According to transition-state theory on RPBE with PBEsol's prefactor, a single Co adatom on the Ru(0001) surface whose outermost layer is one-quarter Si (remark: not checked against measurements; the added element's arrangement is assumed) has a rate per path of hopping in the easiest direction (25 °C) of 96000 s⁻¹, a rate per path of hopping in the easiest direction (100 °C) of 3.4e+06 s⁻¹, a rate per path of hopping in the easiest direction (250 °C) of 2e+08 s⁻¹ and a rate per path of hopping in the easiest direction (400 °C) of 1.9e+09 s⁻¹.
According to r2SCAN+rVV10 with PBEsol's Born charges and ε∞, Ba-substituted perovskite SrTiO₃ (2 Ba on Sr sites per 8 formula units) (one quasi-random cell, stress-free, space group Cm, pseudocubic axes a ≤ b ≤ c, single domain at 0 K and fixed strain) (remark: this method missed its lab check; seems to include a switch that may be irreversible; the cell is polar, so this may be a frozen ferroelectric's response; omits the quantum motion that keeps real SrTiO3 non-polar) has a permittivity between fields of ±1 MV/cm (along a) of 236, a polarization induced by 1 MV/cm (along a, in the stiffer sense) of 13.72 μC/cm², an energy density stored at 1 MV/cm (along a, in the stiffer sense) of 4.86 J/cm³, a polarization induced by 1 MV/cm (along a, in the softer sense) of 27.90 μC/cm² and an energy density stored at 1 MV/cm (along a, in the softer sense) of 4.31 J/cm³.
According to ωB97X-D3(BJ), gaseous TaCl3(NMe2)⁺ (singlet, cation of: trichloro(dimethylamido)tantalum) has a shortest Ta-Cl distance (center to ligand) of 2.218 Å, a longest Ta-Cl distance (center to ligand) of 2.238 Å, a Ta-N distance of 1.876 Å, a smallest Cl-Ta-Cl angle of 110 degrees, a largest Cl-Ta-Cl angle of 112 degrees and a Cl-Ta-N angle of 108 degrees.
According to r2SCAN on HSE06 geometries, a defect pair of substitutional gold and substitutional nitrogen (Au_Si–N_Si) in Si (charge -1, spin 1/2, about Cs symmetry, nucleus: Si with 4 Si at 2.35 to 2.37 Å, 3.78 Å from the atom with the most spin, mean of 2 alike) has a net spin on the atom (in its Voronoi cell) of 0.042 electrons.
At the B2GP-PLYP-D3(BJ)//ωB97X-D3(BJ) level, the gas-phase ion-pair formation e⁻ + FeI2(CO)2 → FeI2(CO)⁻ + CO⁺ + e⁻ (remark: not checked against measurements; a ground state's spin is unsure; spin-contaminated) shows a thermochemical threshold energy at 0 K of 11.60 eV.
At the hybrid DFT (HSE06) level, interstitial Ga in wurtzite GaN (P63mc) (in its lowest form at each charge) (remark: not checked against measurements) shows a relaxation volume (charge +1, Fermi level at the valence band top) of 19.6 Å³, a relaxation volume (charge +1, Fermi level at the conduction band bottom) of 25.7 Å³, a slope of the formation energy with tensile biaxial strain in the (001) plane (charge +1, Fermi level at the valence band top) of -179 meV/%, a slope of the formation energy with tensile strain under uniaxial stress along [100] (charge +1, Fermi level at the valence band top, minimum over orientations) of -109 meV/% and a slope of the formation energy with tensile strain under uniaxial stress along [100] (charge +1, Fermi level at the valence band top, maximum over orientations) of -36 meV/%.
According to transition-state theory on rev-vdW-DF2//r2SCAN+rVV10 (no better than guessing on published processes), the initial uptake of MoCl5 after the inhibitor 3-hexyne (100 Pa; a layer with a one-molecule gap in each cell wherever it stays) on bare Mo(110) versus amorphous HfO2 with 6.7 OH per nm² (precursor at 10 Pa) (remark: this method missed its lab check on sticking probabilities; first steps on ideal surfaces, not a film's selectivity; one patch of a glass that a learned potential made; this approach missed its lab check on selectivity; uptake on HfO2 may be too high; uptake on Mo(110) may be too high) has a log10 of the uptake rate on Mo(110) over that on HfO2 (250 °C) of 0.0, a log10 of the uptake rate on Mo(110) over that on HfO2 (400 °C) of 0.0 and a log10 of the uptake rate on Mo(110) over that on HfO2 (550 °C) of 0.0.
At the r2SCAN+rVV10 level, CoCp2 adsorbed on bare RuAl(110) (intact molecule, surface coverage 1.00 nm^-2) (remark: partly dissociated, with a bond stretched by over 18%; at best metastable, as a reacted form is lower in r2SCAN+rVV10) shows a largest change in C-C bond length on adsorption of 0.069 Å.
According to ωB97X-D3(BJ), the gas-phase reaction Ru(C2H5)Cp(CO)2 + SiCl(OSiH3)3 → RuCpCl(CO)2 + Si(OSiH3)3(CH2CH3) (second reactant: a molecular model of a chloride; surface modeled: silica) has a transition-state entropy at 298 K and 1 bar (relative to the separated reactants, singlet path, step 1 of 2) of -243.8 J/(mol K) and a zero-point contribution to the transition-state enthalpy (relative to the separated reactants, singlet path, step 1 of 2) of 3.4 kJ/mol.
According to PBE0-D3(BJ) on r2SCAN+rVV10 geometries, one Kr atom in carbon-bridged OSG (SiCOH) with bridging CH₂:O = 1:3 (model Si₃₂C₁₆O₄₈H₃₂) (one cell's bottleneck, ring composition 8 Si, 3 C, 5 O, center 1.83 Å from the nearest unperturbed host atom, shortest guest–host distance 2.37 Å (Kr–H)) (remark: not checked against measurements; the glass is a bond-switching model) has a barrier to permeation (highest point of the easiest path through the glass, relative to the free gas) of 0.89 eV and a barrier to diffusion (highest point of the easiest path through the glass, relative to the lowest site) of 1.18 eV.
At the transition-state theory on rev-vdW-DF2//r2SCAN+rVV10 level, the reaction Ru(dmbd)(CO)3 → Ru(dmbd)(CO)2* + CO (Ru(dmbd)(CO)3 = tricarbonyl(2,3-dimethylbutadiene)ruthenium) on amorphous MoO₃ with 4.1 × 10¹⁴ OH/cm² (model of Mo native oxide) (in-plane cell area 1.46 nm², pressure of the gas 10 Pa) (remark: this method missed its lab check on sticking probabilities; an approximate top, which may be no true saddle; an electron probably moves on adsorption; its electronic state is in doubt; one patch of a glass that a learned potential made) shows a log10 of the net rate per site in s⁻¹, ignoring competing reactions (150 °C) of -5.6, a log10 of the net rate per site in s⁻¹, ignoring competing reactions (250 °C) of -4.8, a log10 of the net rate per site in s⁻¹, ignoring competing reactions (350 °C) of -4.2 and a log10 of the net rate per site in s⁻¹, ignoring competing reactions (450 °C) of -3.8.
At the HISS level, an interstitial O2 molecule in amorphous InGaZnO4 (cooled at 3 K/ps) (at a site beside a void where it rests at charge 0 as a triplet O2 molecule, with O bonded to no metal, and O bonded to no metal) (remark: a learned potential made the glass; not checked against measurements, and a related check on crystals missed; one site in one model) shows a transition level below conduction band (0/-2) of 0.87 eV, a transition level below conduction band (0/-1) of 1.02 eV and a transition level below conduction band (-1/-2) of 0.72 eV.